| compound | case | method | remark | log10 of the rate constant in cm³ molecule⁻¹ s⁻¹ (100 °C, high-pressure limit) | log10 of the rate constant in cm³ molecule⁻¹ s⁻¹ (200 °C, high-pressure limit) | log10 of the rate constant in cm³ molecule⁻¹ s⁻¹ (300 °C, high-pressure limit) | log10 of the rate constant in cm³ molecule⁻¹ s⁻¹ (400 °C, high-pressure limit) |
|---|---|---|---|---|---|---|---|
| gas-phase abstraction Rh(acac)(cod) + CH3 → Rh(CH3C(O)CHC(CH2)O)(cod) + CH4 | acac: acetylacetonate, cod: 1,5-cyclooctadiene | transition-state theory with Eckart tunneling on r2SCAN-D4//ωB97X-D3(BJ) | not checked against measurements | -15.7 | -15.2 | -14.9 | -14.6 |